First-principles data

Compound; Space group; System; Theory; Density of states within about 0.2 eV of the Fermi level [states/eV per atom]
PbCuTe2; P4/mmm; -; r2SCAN; 0.629
Pt3Se4Te2; -; sheet, +1% biaxial strain in its plane; PBE; 0.273
monoclinic TaSnS4; No. 10; keeping the TaPtS4 lattice; PBE+D3(BJ); 0.378
hexagonal Li2ZnTaO4; No. 187; -; r2SCAN; 0.077